With a collision-limit estimate on CCSD(T)//PBE0-D3(BJ) with Lindemann falloff, we obtain for the gas-phase reaction SiF3CH3 → CH3 + SiF3 (remark: not checked against measurements) a log k upper limit (base 10, k in s⁻¹) at 300 °C and 100 Pa N2 of -20.3.
Calculations on the gas-phase reaction SiH2Br2 → SiH2Br + Br with a collision-limit estimate on CCSD(T)//PBE0-D3(BJ) with Lindemann falloff (remark: not checked against measurements) yield a log k upper limit (base 10, k in s⁻¹) at 300 °C and 100 Pa N2 of -20.0.
Calculations on the gas-phase reaction CH4 → CH3 + H with a collision-limit estimate on ωB97M-V//PBE0-D3(BJ) with Lindemann falloff (remark: not checked against measurements) yield a log k upper limit (base 10, k in s⁻¹) at 300 °C and 100 Pa N2 of -26.8.
With transition-state theory on ωB97M(2)//PBE0-D3(BJ) with Lindemann falloff, we obtain for the gas-phase reaction Rh(acac)(cod) → Rh(CH3)(cod) + CH3C(O)CHCO (acac: acetylacetonate, cod: 1,5-cyclooctadiene) (remark: the same calculation in ωB97M-V missed its lab check on main-group rates; the saddle lies below the separated products; a bond opens before this saddle, over an unknown barrier) a log k upper limit (base 10, k in s⁻¹) at 300 °C and 100 Pa N2 of -7.0.
With a collision-limit estimate on PBE0-D3(BJ) with Lindemann falloff, we obtain for the gas-phase reaction Zn(iPr-amd)(C2H5) → Zn(iPr-amd) + C2H5 (iPr-amd: N,N'-diisopropylacetamidinate) (remark: not checked against measurements) a log k upper limit (base 10, k in s⁻¹) at 300 °C and 100 Pa N2 of -5.0.
With a collision-limit estimate on r2SCAN-D4//PBE0-D3(BJ) with Lindemann falloff, we obtain for the gas-phase reaction AlH2(hfac) → AlH(hfac) + H (hfac: hexafluoroacetylacetonate) (remark: not checked against measurements) a log k upper limit (base 10, k in s⁻¹) at 300 °C and 100 Pa N2 of -7.5.
Calculations on the gas-phase reaction H2O2 → 2 OH with a collision-limit estimate on ωB97M-V//PBE0-D3(BJ) with Lindemann falloff (remark: not checked against measurements) yield a log k upper limit (base 10, k in s⁻¹) at 300 °C and 100 Pa N2 of -8.1.
With a collision-limit estimate on r2SCAN-D4//PBE0-D3(BJ) with Lindemann falloff, we obtain for the gas-phase reaction Co(iPr-amd)2 → Co(iPr-amd) + iPr-amd (iPr-amd: N,N'-diisopropylacetamidinate) (remark: not checked against measurements) a log k upper limit (base 10, k in s⁻¹) at 300 °C and 100 Pa N2 of -15.6.
With a collision-limit estimate on ωB97M-V//PBE0-D3(BJ) with Lindemann falloff, we obtain for the gas-phase reaction RhH(CO)4 → RhH(CO)3 + CO (remark: not checked against measurements) a log k upper limit (base 10, k in s⁻¹) at 300 °C and 100 Pa N2 of 6.5.
Calculations on the gas-phase reaction Al(CH3)2Br → Al(CH3)2 + Br with a collision-limit estimate on CCSD(T)//PBE0-D3(BJ) with Lindemann falloff (remark: not checked against measurements) yield a log k upper limit (base 10, k in s⁻¹) at 300 °C and 100 Pa N2 of -24.2.
Calculations on the gas-phase reaction CH3CHCO → CH3CH + CO with a collision-limit estimate on CCSD(T)//PBE0-D3(BJ) with Lindemann falloff (remark: not checked against measurements; the products need a change of spin) yield a log k upper limit (base 10, k in s⁻¹) at 300 °C and 100 Pa N2 of -10.2.
With a collision-limit estimate on PBE0-D3(BJ) with Lindemann falloff, we obtain for the gas-phase reaction TaCp(CO)4 → TaCp(CO)3 + CO (remark: not checked against measurements; a ground state's spin is unsure; the products need a change of spin) a log k upper limit (base 10, k in s⁻¹) at 300 °C and 100 Pa N2 of -1.2.
Calculations on the gas-phase reaction CHICO → CHI + CO with a collision-limit estimate on ωB97M(2)//PBE0-D3(BJ) with Lindemann falloff (remark: not checked against measurements; a ground state's spin is unsure) yield a log k upper limit (base 10, k in s⁻¹) at 300 °C and 100 Pa N2 of -11.7.
With a collision-limit estimate on PBE0-D3(BJ) with Lindemann falloff, we obtain for the gas-phase reaction Al(CH2CHCH2)(N(CH3)2)2 → Al(CH2CHCH2)(N(CH3)2) + N(CH3)2 (remark: not checked against measurements) a log k upper limit (base 10, k in s⁻¹) at 300 °C and 100 Pa N2 of -12.9.
With a collision-limit estimate on ωB97M-V//PBE0-D3(BJ) with Lindemann falloff, we obtain for the gas-phase reaction SiH3OC(CF3)(CHC(CF3)(O)) → SiH3OC(CF3)(CHCO) + CF3 (remark: not checked against measurements) a log k upper limit (base 10, k in s⁻¹) at 300 °C and 100 Pa N2 of -10.7.
Calculations on the gas-phase reaction MoOBr → MoBr + O with a collision-limit estimate on ωB97M-V//PBE0-D3(BJ) with Lindemann falloff (remark: not checked against measurements) yield a log k upper limit (base 10, k in s⁻¹) at 300 °C and 100 Pa N2 of -42.7.